First-principles data

indium gallium oxide (amorphous, 1 In per 5 Ga), defect-free, melt-quenched sample 6 | HSE06 ΔSCF on r²SCAN geometries (remark: such values missed their lab check; a learned potential made the glass) | change in the average core-level separation E_b(O 1s) − E_b(In 3d) compared with the In2O3 crystal 0.20 eV | Δ(ΔBE) vs. crystalline β-Ga2O3 (mean O 1s BE minus mean Ga 2p BE) -0.14 eV
amorphous 1:2:1 indium-gallium-zinc oxide, defect-free, melt-quenched sample 5 | r²SCAN ΔSCF (remark: such values missed their lab check; a learned potential made the glass) | change in the average core-level separation E_b(O 1s) − E_b(In 3d) compared with the In2O3 crystal 0.31 eV | Δ(ΔBE) vs. crystalline β-Ga2O3 (mean O 1s BE minus mean Ga 2p BE) -0.19 eV | change in the average core-level separation E_b(O 1s) − E_b(Zn 2p) compared with the ZnO crystal -0.27 eV
amorphous 1:1:4 indium-gallium-zinc oxide, defect-free, melt-quenched sample 6 | HSE06 ΔSCF on r²SCAN geometries (remark: such values missed their lab check; a learned potential made the glass) | change in the average core-level separation E_b(O 1s) − E_b(In 3d) compared with the In2O3 crystal 0.05 eV | Δ(ΔBE) vs. crystalline β-Ga2O3 (mean O 1s BE minus mean Ga 2p BE) -0.14 eV | change in the average core-level separation E_b(O 1s) − E_b(Zn 2p) compared with the ZnO crystal -0.19 eV
amorphous In-Zn oxide (In:Zn = 1:5), defect-free, quenched sample 4 | r²SCAN ΔSCF (remark: such values missed their lab check; a learned potential made the glass) | change in the average core-level separation E_b(O 1s) − E_b(In 3d) compared with the In2O3 crystal -0.07 eV | change in the average core-level separation E_b(O 1s) − E_b(Zn 2p) compared with the ZnO crystal -0.39 eV